DFT results

Crystal & Space group & Case & Method & Remark & Result & lab value \\
\hline
Co$_{3}$Ti$_{3}$Si$_{2}$Ge & P-6, #174 & - & LDA (VWN) & - & magnetic moment 0.00 μB per atom & - \\
KBiS2 & - & (11-20) film, about 10 Å thick, with Ag for the outermost K & DFT-PBEsol & - & ionization energy 5.32 eV & - \\
BiSbTe$_{3}$ & - & 2D form & DFT-HSE06 & - & ionization energy 5.55 eV & - \\
Cd5S3Se2 & Cm & (010) surface, 4.3 Å film & vdW-DF-cx & - & ionization energy 5.87 eV & - \\
B1 zinc oxide & - & $\mathrm{Vac_{Zn}}$[0], 32-atom simulation cell, Zn-rich chemical potentials & MACE-MPA-0 (machine-learned potential) & - & formation energy 2.86 eV & - \\
hafnium silicate & F-43m, #216 & (110) slab, film thickness 11.7 Å & DFT-PBEsol & - & electron affinity 4.68 eV & - \\
SnTiSrBaO$_{6}$ & F-43m, #216 & - & MACE-MPA-0 (machine-learned potential) & doubtful: the cell and its end members may not have kept one structure & energy of mixing from Ba2TiSnO6 and Sr2TiSnO6 in the Fm-3m structure 5.213 meV/atom & - \\
β-molybdenum digermanide & - & (110) slab, film thickness 7.1 Å & PET-OMAD-S (machine-learned potential) & - & surface energy 1.66 J/m² & - \\
PbBaGe$_{2}$ & C2/m, #12 & - & DFT-r2SCAN & doubtful & density of states within about 0.4 eV of the Fermi level 0.418 states/eV per atom & - \\
Cu$_{4}$LaCaGe$_{4}$ & C2/m, #12 & $\mathrm{La_{i}}$[0], vs. pure elements, 30 atoms/cell & MACE-MPA-0 (machine-learned potential) & - & formation energy 1.58 eV & - \\
Ni$_{4}$CoSi$_{5}$ & Cmmm, #65 & - & DFT-PBEsol & - & volume 10.9 Å³ per atom & - \\
Ge5Si3 & R3m & Mn substituting for Si (site 1 of 3), 1 in 12 & DFT-PBEsol & doubtful & substitution energy 1.88 eV & - \\
WRe$_{3}$S$_{4}$Se$_{4}$ & P-6m2, #187 & - & PBE+D3(BJ) & - & density 9.100 g/cm³; mean distance to the nearest neighbour 2.468 Å; lattice constant a 3.161 Å; lattice constant c 25.02 Å; mean distance from W to its 6 nearest neighbours 2.411 Å; mean distance from Re to its 6 nearest neighbours 2.490 Å & - \\
RhZr$_{2}$ & I4/mcm, #140 & (101) slab, film thickness 10.5 Å & DFT-r2SCAN & - & mean distance to the nearest neighbour 2.678 Å; distance between the film's outermost nuclei 9.003 Å; shortest distance between two atoms 2.589 Å & - \\
Bi$_{2}$CuAgLi$_{4}$ & R3m, #160 & $\mathrm{Sn_{Bi}}$ (next to 3 Ag, 1 Cu and 10 Li), with 25% tin & vdW-DF-cx & - & density of states within about 0.4 eV of the Fermi level 0.131 states/eV per atom & - \\
ordered In$_{0.25}$Ga$_{0.25}$Al$_{0.5}$N & P-42m, #111 & $\mathrm{Zn_{Al}}$, with 6.25% zinc & DFT-PBE & - & lattice constant a 4.609 Å; lattice constant c 4.595 Å; mean distance from the doped site to its 4 nearest neighbours 2.063 Å; change in volume per atom 0.508 % & - \\
ordered PtSe$_{0.25}$S$_{1.75}$ & - & $\mathrm{Cl_{S}}$ (site 1 of 3) in a sheet, 1 in every 21 substituted & DFT-PBE & doubtful & work function 4.96 eV & - \\
Ag$_{3}$Li & I4/mmm, #139 & $\mathrm{Ni_{Ag}}$ (site 1 of 2), with 16.7% nickel & DFT-PBEsol & - & density of states within about 0.4 eV of the Fermi level 0.370 states/eV per atom & - \\
AlGa$_{2}$As$_{3}$ & P1, #1 & - & DFT-PBEsol & - & lattice constant a 4.016 Å; lattice constant b 6.602 Å; lattice constant c 10.60 Å & - \\
ordered Mg$_{0.2}$Hg$_{0.8}$S & I-4m2, #119 & - & DFT-PBEsol & - & lowest optical phonon at the zone centre (negative if imaginary) 22.44 cm⁻¹ & - \\
B2 ScAl & Pm-3m & - & DFT-PBEsol & - & lattice constant a 3.345 Å; density 3.193 g/cm³; mean distance to the nearest neighbour 2.897 Å; shortest distance between two atoms 2.897 Å & a = 3.45 Å (CsCl type, 298 K) \\
Co$_{2}$ScSi$_{2}$ & I4/mmm, #139 & (100) slab, film thickness 3.7 Å & DFT-PBEsol & - & mean distance to the nearest neighbour 2.293 Å; distance between the film's outermost nuclei 2.614 Å; shortest distance between two atoms 2.238 Å & - \\
ordered In$_{0.5}$Ga$_{0.5}$P$_{0.5}$As$_{0.5}$ & Pm, #6 & - & HSE06@PBE & - & calculated band gap 1.17 eV & - \\
MnFeCo2 & Imm2 & (010) surface, 8.0 Å film & DFT-PBE & - & density of states within about 0.2 eV of the Fermi level 0.938 states/eV per atom; spin polarisation near the Fermi level -23.75 %; largest spin moment on one atom 3.464 μB & - \\
alpha-SnS & Pnma & sheet, 1 layer & DFT-r2SCAN & - & ionization energy 4.79 eV & SnS (Pnma): ionisation energy = 4.71 eV (single crystal, 300 K, XPS) \\
PtSnS$_{2}$Se$_{2}$ & P2/m, #10 & 2D form, layer number N = 1 & DFT (LDA) & - & ionization energy 6.12 eV & - \\
ordered In$_{0.4}$Ga$_{0.2}$Al$_{0.4}$P & Cm, #8 & (010) slab, film thickness 6.0 Å & DFT-PBEsol & - & surface energy 0.87 J/m² & - \\
Cd$_{4}$CsAs$_{3}$ & R-3m, #166 & $\mathrm{Vac_{As}}$[0] (4-fold site), vs. pure elements, 32 atoms/cell & DFT (LDA) & doubtful: it includes the strain energy of another functional's geometry & formation energy 1.40 eV & - \\
tetragonal zirconia & - & - & HSE06@PBE & - & calculated smallest direct gap 6.236 eV & ZrO2 (tetragonal, P42/nmc): smallest direct gap = 5.87 eV (film, nanostructure, 5 nm layers in Al2O3 nanolaminate, Al2O3 absorption subtracted, optical transmission and reflection) \\
ZnMgSiO$_{4}$ & Imma, #74 & $\mathrm{Sb_{Mg}}$, 1 in every 4 substituted & HSE06@PBE & - & calculated gap between filled and empty levels 1.308 eV; net spin moment of the cell 1 μB; largest spin moment on one atom 0.241 μB & - \\
CrF2 & P21/c & (010) surface, 4.6 Å film & DFT-PBEsol & - & surface energy 0.85 J/m² & - \\
MoNbB$_{4}$ & P6/mmm, #191 & $\mathrm{Ta_{Nb}}$, 1 in every 4 substituted & WC & - & density of states within about 0.4 eV of the Fermi level 0.379 states/eV per atom & - \\